[PET-OMAD-S+D3(BJ) (machine-learned potential)] tetragonal AgAlN4Si2 [I-4, #82]: G_Hill = 94.12 GPa, E_Hill = 247.2 GPa, elastic modulus C11 = 301.1 GPa, elastic modulus C12 = 188.4 GPa, elastic modulus C13 = 175.6 GPa, elastic modulus C33 = 304.4 GPa
[DFT-PBEsol] trigonal CN2V6 [P312, #149]: density = 6.202 g/cm³, nearest-neighbor distance averaged over all atoms = 1.974 angstrom, lattice parameter a = 4.886 angstrom, lattice parameter c = 4.477 angstrom, mean bond length between the V site and its 3 nearest neighbours = 1.980 angstrom
[DFT-PBE] ordered Sn0.5Ge0.5Se0.5Te0.5, two-dimensional crystal, in-plane uniaxial ε = +1.6%, ⊥ shortest lattice translation (remark: doubtful): valence band maximum below the vacuum level = 3.90 eV
[DFT-PBEsol] tetragonal ordered W0.25Mo0.75 [P4/mmm, #123], (001)-plane biaxial strain: +0.75%: strain perpendicular to the (001) plane = -0.534 %